DFT results

Task: estimate the PBEsol at r²SCAN's lattice result for a B–Sb defect pair (B_Si–Sb_Si) in diamond cubic elemental silicon (charge state 0, C_3v symmetry).
Answer: mean B–Si distance over 3 neighbors of the defect B atom in a 64-site cell with one k-point 2.068 angstrom